* PbMgS2 (space group R-3m): r²SCAN shifted to the HSE06 gap RI (long-wavelength limit) 2.86, electronic part of the relative permittivity (ε_el) 8.20, refractive index at 589 nm 3.18, birefringence in the long-wavelength limit 0.226, optical anisotropy Δn (589 nm) 0.377, direct absorption onset at α = 1 μm⁻¹ 2.70 eV
* CdI2-type SiS2: GW (G₀W₀@r²SCAN) calculated minimum direct band gap 3.32 eV, QP renormalization factor Z_VBM 0.78, spectral weight of the quasiparticle peak at the CBM 0.80
* Mn2CrSe6 (space group C2/m): r²SCAN+rVV10 magnitude of the Cr quadrupole coupling constant 1.41 MHz, max. NQR freq. (Cr) 0.746 MHz
* GaZrMoO6 (space group P4_2nm): r²SCAN+U shifted to the HSE06 gap n_o(589 nm) 2.50, refractive index at 589 nm for light polarized along c 2.53